Simulation summary

GGA-PBEsol run on Ca4MgSe5 (space group #166) finished: B_0 = 54 GPa
HSE06 hybrid DFT run on cotunnite-type CaF2 finished: computed bandgap energy = 9.86 eV [experiment: CaF2 (fluorite, Fm-3m): band gap = 12.0 eV]